Simulation summary

crystal, space group, method, valence-band separation Ev1 − Ev2 [eV]
Cs3VO(CO3)(O2)2, Cm, r²SCAN, 0.26
Ge2Ta2O8(SO4), Cc, r²SCAN, 0.03
CsRb2AlBi2, Ibam, r²SCAN+rVV10, 0.12
C15H12ClFN2O5, P-1, r²SCAN+rVV10, 0.01
C15H18INO, P-1, r²SCAN+rVV10, 0.14
BaY2S4, Cmcm, r²SCAN+rVV10, 0.00
K5AuO2Br2, Pbam, r²SCAN+rVV10, 0.00
RbKAs2P, Fmmm, r²SCAN+rVV10, 0.56